{"formula": "Rb2Mo4O13", "sg": "C2/m", "xc": "r2SCAN", "mass density [g/cm³]": 4.43, "energy relative to competing phases [meV atom⁻¹]": 78, "atomisation energy per atom [eV per atom]": 5.31}
{"formula": "K2CuNbS4", "sg": "Fddd", "xc": "r²SCANh", "formation energy [eV per atom]": -1.26}
{"formula": "Si2O(SO4)3", "sg": "P63/m", "xc": "r2SCAN", "net spin moment [μB/atom]": 0.00}
{"formula": "KRuO3", "sg": "Pm-3m", "xc": "HSE06", "calculated minimum direct band gap [eV]": 1.41}
{"formula": "Cs18Cu5O6Te6", "sg": "P-1", "xc": "r2SCAN", "remark": "the magnetic order is undecided", "highest magnetic moment on any atom [Bohr magnetons]": 0.16, "magnetization [T]": 0.01, "E(lowest non-FM order) − E(FM) [meV per magnetic atom]": 0.0}
{"formula": "Ni2SBr2", "sg": "P-3m1", "xc": "r²SCAN+rVV10", "atomic volume [Å^3/atom]": 19.2}
{"formula": "ZrTiSi", "sg": "P-62m", "xc": "PBE", "mass density [g/cm³]": 5.24, "energy relative to competing phases [meV atom⁻¹]": -42, "atomisation energy per atom [eV per atom]": 6.15, "electronic density of states at the Fermi level N(EF) [per eV per atom]": 0.59}
{"formula": "WMoO6", "sg": "P1", "case": "no spin", "xc": "r2SCAN", "formation energy [eV per atom]": -2.17}
{"formula": "TaRhSn", "sg": "P-62m", "xc": "r2SCAN", "mass density [g/cm³]": 12.94, "energy relative to competing phases [meV atom⁻¹]": 291, "atomisation energy per atom [eV per atom]": 5.79, "electronic density of states at the Fermi level N(EF) [per eV per atom]": 0.75}
{"formula": "La2Fe5Ge2", "sg": "R-3m", "xc": "r2SCAN", "formation energy [eV per atom]": -0.08}
{"formula": "NaLuW2O8", "sg": "C2/c", "xc": "r2SCAN", "net spin moment [μB/atom]": 0.00}
{"formula": "Mg3ZnS4", "sg": "P-43m", "xc": "r2SCAN", "atomic volume [Å^3/atom]": 21.9}